First-principles data

We ran HSE06 hybrid DFT on a 2D form of InTe (2L, θ = 180°, Te atop In) and found that its ionisation energy is 5.4 eV.